With r2SCAN with half a core hole, we obtain for an O atom (neighbours In at 2.11 Å (which has 5 O), Ga at 2.14 Å (5 O), In at 2.18 Å (6 O), In at 2.19 Å (5 O)) in amorphous ternary oxide containing indium and gallium in a mole ratio of 1 to 2 (pristine, quenched model 5, 1 eV broadening, energies calibrated against the measured ZnO peak) (remark: such values missed their lab check; a learned potential made the glass) an O K-edge XANES onset energy at σ = 0.25 Mb of 531.84 eV, an O K-edge XAS centroid (528–548 eV) of 538.52 eV, an energy of the 1st of 4 peaks in the oxygen K-edge X-ray absorption spectrum of 533.2 eV, an E_peak (O K-edge XAS, 2nd of 4 peaks) of 536.9 eV, an energy position of peak 3 of 4 in the O K-edge absorption spectrum of 539.3 eV and an oxygen K-edge absorption peak energy (4th of 4 peaks) of 545.5 eV.
With DFT-HSE06, we obtain for C on O's site next to Zr on Hf's site in monoclinic HfO2 (space group P21/c) (charge -1, spin 1/2, on the O site with 4 Hf at a mean 2.20 Å, about C1 symmetry, nucleus: C with 3 Hf at 2.15 to 2.27 Å and 1 Zr at 2.18 Å, part of the defect and with the most spin) (remark: this charge is never the stable one) an A(¹³C) principal value (smallest in magnitude) of -36.6 MHz, an A(¹³C) principal value (second largest in magnitude) of -38.4 MHz, a principal ¹³C hyperfine coupling constant of largest magnitude of 138 MHz and a core-polarization contribution to the ¹³C isotropic hyperfine coupling constant of -68.2 MHz.
Calculations on one impact of a neutral 35 eV Ar atom on half-monolayer O on Mo(110), (2×1) structure with O in threefold-coordinated hollow sites (incident along the normal, on a line that passes 0.97 Å from Mo 0.1 Å below the top and 1.70 Å from Mo at the top, slab at 0 K, depths below the host's highest atom, negative above it) with r2SCAN molecular dynamics (remark: one trajectory, not a mean) yield a kinetic energy of the substrate at t = 29.4 fs of 8.68 eV, a kinetic energy of the substrate at t = 41.7 fs of 18.31 eV, a kinetic energy of the substrate at t = 53.3 fs of 14.89 eV, a kinetic energy of the substrate at t = 64.6 fs of 11.60 eV, a kinetic energy of the substrate at t = 85.3 fs of 10.98 eV and a kinetic energy of the substrate at t = 95.6 fs of 8.61 eV.
Calculations on the band of the antisymmetric Si-C stretch of CH3 bonded to Si (mixed with the rock of CH3 bonded to Si; one mode per cell) at the reacting site after the step Si-H* + SiMe3Cl → Si-SiMe3* + HCl on H-passivated Si(100)-2×1 surface made up of H–Si–Si–H dimers (computational cell 1.2 nm² in area) with r2SCAN+rVV10 (remark: not checked against measurements; the product may have lower forms) yield a surface-normal component of the infrared intensity per cell of 0.0 km/mol.
With HSE06 on r2SCAN+rVV10 geometries, we obtain for indium-doped HfO2 in the polar Pca2_1 phase, In on 6.25% of cation sites with compensating V_O on 1.56% of O sites ((001) film, equibiaxial strain 0%, one SQS realization (Hf30In2O63), lowest unconstrained path found for polarization switching in 32 f.u.) (remark: not checked against measurements; the path passes a structure below both polar states) a ferroelectric switching barrier of 40.6 meV per formula unit.
With LAK on r2SCAN geometries, we obtain for an O atom (bonded to 1 Ga and 3 Zn; 3.69 Å from the defect) at an O vacancy (charge +2; the missing O was bonded to 4 Zn; nearest metals Zn at 2.4 Å, Zn at 2.5 Å, Zn at 2.7 Å, Zn at 2.8 Å and Zn at 3.2 Å) in amorphous Ga-Zn oxide (Ga:Zn = 1:2) (remark: such values missed their lab check; a learned potential made the glass) a nuclear quadrupole coupling constant C_Q of ¹⁷O of 2.39 MHz.
Calculations on Fe diffusion by exchange with a vacancy in hexagonal V2AlC (vanadium aluminum carbide) (space group P6_3/mmc, hexagonal) (occupying the Al lattice site, associated with a missing Al atom) with optB86b-vdW on r2SCAN geometries (remark: not checked against measurements; activation energies built on it missed their lab check) yield a migration barrier within the (001) plane of 0.90 eV and a maximum saddle-point energy of the dopant-moving jumps, with the lowest dopant–vacancy pair as zero of 0.90 eV.
Calculations on a bilayer of GaSe-type GaInS2 (S-Ga-In-S from the bottom) on PtSe2 in AbC BaaB stacking (sites labeled bottom to top, uppercase for anions and lowercase for cations, strained to the same lattice parameter) with DFT (LDA) (remark: not checked against measurements) yield a valence band maximum with respect to the top-surface vacuum level of -5.991 eV and a conduction band minimum relative to the top vacuum level of -4.811 eV.
With PBEsol on r2SCAN geometries, we obtain for substitutional P on the Ta site in amorphous Ta50C25N25 (unweighted average over sites) (remark: not checked against measurements; a learned potential made the glass; sites were chosen for an easy hop of the host's atom) an E_m (hop into adjacent Ta vacancy) of 0.83 eV.
Calculations on the gas-phase dissociative ionization e⁻ + ZrF3(NMe2) → ZrF3 + NMe2⁺ (rearranged) + 2 e⁻ with r2SCAN-D4//ωB97X-D3(BJ) (remark: not checked against measurements) yield a thermochemical reaction threshold ΔE(0 K) of 9.67 eV.
With DFT-r2SCAN, we obtain for an In atom (neighbours O at 2.07, 2.12, 2.16, 2.27, 2.27 and 2.30 Å; nearest metal In at 3.09 Å; 2.69 Å from the defect) at interstitial H (charge +1; as a hydroxyl; nearest metals In at 2.4 Å, In at 2.4 Å, In at 2.5 Å, In at 2.7 Å and In at 3.5 Å) in amorphous In2O3 (remark: not checked against measurements; a learned potential made the glass; the structure isn't a minimum in HSE06; without the cell's charged background, about 0.2 eV higher per unit of positive charge; with the core hole its sign may differ) an In 1s XPS binding energy shift (initial-state approximation) referenced to the mean of all In sites in the defect-free film of 0.09 eV and an In 1s binding energy shift without final-state effects, relative to the same atom in the absence of the defect of 0.31 eV.
Calculations on Ni at one outermost-plane Si site of the Si-terminated C49-TiSi2(021) slab (a < c < b, off-site Ni after relaxation) with rev-vdW-DF2 (remark: this method missed its lab check on pure metals; the real surface would probably be partly covered by its own adatoms) yield an E_f(Ni_Si) referenced to solid Si and FM bulk Ni of 0.60 eV.
Calculations on gas-phase abstraction from Nb(CH3O)5 by NH2 to form Nb(CH3O)4(HCHO) and NH3 with transition-state theory with Eckart tunneling on ωB97M-V//ωB97X-D3(BJ) (remark: not checked against measurements; overstated, as the saddle lies below the reactants) yield a decadic logarithm of the reaction rate constant in cm³ per molecule per second at 100 °C in the high-pressure limit of -12.2, a decadic logarithm of the reaction rate constant in cm³ per molecule per second at 200 °C in the high-pressure limit of -12.6, a decadic logarithm of the reaction rate constant in cm³ per molecule per second at 300 °C in the high-pressure limit of -12.8 and a decadic logarithm of the reaction rate constant in cm³ per molecule per second at 400 °C in the high-pressure limit of -12.9.
Calculations on an O atom (bonded to 2 In and 2 Ga at 1.86 to 2.18 Å) in amorphous In-Ga-Zn-O (In:Ga:Zn = 3:2:1) (pristine structure from quench run 5) with DFT-r2SCAN (remark: such values missed their lab check; a learned potential made the glass) yield a nuclear quadrupole coupling constant C_Q of ¹⁷O of -1.94 MHz and a quadrupolar asymmetry of 0.78.
With DFT-r2SCAN, we obtain for Os diffusion by exchange with a vacancy in hexagonal WC (tungsten carbide) (space group P-6m2, hexagonal) (occupying the W lattice site, associated with a missing W atom) (remark: this method missed its lab check) a Q at fixed vacancy concentration of 3.98 eV.
With r2SCAN ΔSCF on r2SCAN+rVV10 geometries, we obtain for a Cl atom (bonded to Si, and to W of the surface; one of 4 alike) of intact adsorbed Si2Cl6 on W(110) (clean surface) (θ = 0.88 nm⁻²) (remark: its lab check passed, but had no case like this; at best metastable, as a reacted form is lower) a Cl 2p3/2 BE (vs. E_F, one-point calibration to experiment) of 200.53 eV.